When PbSnBa4O8 (P2/m) is calculated with GGA-PBE, the ⟨ε∞⟩ is 4.676 and the long-wavelength index of refraction (isotropic average) is 2.162. We ran MACE-MPA-0 (machine-learned potential) on the (11-20) ZnMgO2 surface (R-3m) (6.0 Å film) and found that its surface energy γ is 1.66 J m-2. We ran GGA-PBE on Zn substituting for Al (site 1 of 3) in GaAlN2 (Cm) (1 in 9) (remark: doubtful: it includes the strain energy of another functional's geometry) and found that its substitution energy is 4.38 eV. When PbSrCl4 (R-3m) is calculated with GGA-PBE, the cell volume per atom is 29.2 Å³/atom. When GaAl2InO6 (R3) is calculated with PBE+D3 (remark: doubtful), the directional harmonic mean hole mass ⟨1/mh*⟩⁻¹ is 1.944 m₀. We ran SevenNet-0 (machine-learned potential) on Zn2SrSb2 (P-3m1) and found that its formation enthalpy is -0.49 eV/atom. When nitrogen on the oxygen site (next to 2 Ge and 1 Si) in GeSiO4 (Cmmm) (under -1% of biaxial strain in the (001) plane ({001} on the underlying tetragonal axes), 3.12% N) is calculated with GGA-PBEsol, the calculated largest energy gap near the Fermi level is 2.547 eV and the calculated energy gap between occupied and unoccupied states is 0.598 eV. When the (100) facet of umangite (Cu3Se2) (9.4 Å film) is calculated with r²SCAN+D3(BJ), the DOS within ~0.2 eV of EF is 0.665 states/eV per atom. We ran PBE0@PBE on the (11-20) sodium niobium oxide surface (R3c) (8.2 Å film) and found that its calculated bandgap is 5.49 eV. Measurements on bulk NaNbO3 (Pbcm) find a band gap of 3.4 eV (approximate typical value). When L12 TaCo3 (Pm-3m) is calculated with MACE-MPA-0 (machine-learned potential), the formation enthalpy is -0.24 eV/atom. We ran GGA-PBE on a neutral Pd-on-Ti antisite in TiPtPd2Si4 (Pm) (32-atom cell) and found that its DOS within ~0.4 eV of EF is 0.372 states/eV per atom. We ran GGA-PBEsol on neutral antisite indium on the arsenic sublattice (site 3 of 3) in In5P2As3 (Cm) (30-atom cell, from the pure elements) (remark: doubtful) and found that its formation energy E_f is 2.06 eV. We ran SevenNet-0 (machine-learned potential) on a neutral nitrogen vacancy defect (site 3 of 4) in Ga3InN4 (P3m1) (32-atom cell, from the pure elements) and found that its formation energy E_f is 2.97 eV. We ran PBE+D3 on selenium on the phosphorus site in Al3PSb2 (I-4m2) (1 in 5) (remark: doubtful) and found that its total spin moment per cell is 0.000 μ_B and its max. atomic spin moment ms is 0.000 μ_B. We ran PET-OMAD-S (machine-learned potential) on the (010) surface of ZrTi2N3 (Immm) (6.6 Å film) and found that its surface energy γ is 1.33 J m-2. When α-quartz GeO2 (P3121) is calculated with HSE06, the calculated largest energy gap near the Fermi level is 5.425 eV and the calculated energy gap between occupied and unoccupied states is 5.425 eV. Measurements on GeO2 (P3121) find a band gap of 6.6 eV (hexagonal, quartz type).